At the r2SCAN level, CaAlO(BO$_3$) in Ccc2 shows a bulk modulus of 94 GPa.
At the r2SCAN level, HfTi$_2$N$_3$ in P$\bar{3}$m1 shows a formation energy of -1.9 eV/atom.
At the LDA level, Y3GaC in Pm-3m shows a density of 5.36 g/cm³, an energy above competing phases of 14 meV/atom and a states at Fermi level of 0.19 per eV per atom.
According to r2SCAN, MgScGaTiO$_6$ in R3 has a theoretical band gap of 4.0 eV.